DFT results

PBE0-D3(BJ) run on gas-phase reaction SeCl(NEtMe) → SeCl + NEtMe finished: Se-N bond length to the leaving ligand in the reactant = 1.780 Å, total Wiberg-Mayer bond order to the leaving ligand = 1.09, k_rel (relaxed force constant) of the bond undergoing dissociation = 342 N/m, sum of Bader atomic charges over the leaving ligand in the reactant = -0.27 e, vertical electronic dissociation energy (unrelaxed fragments) = 260 kJ/mol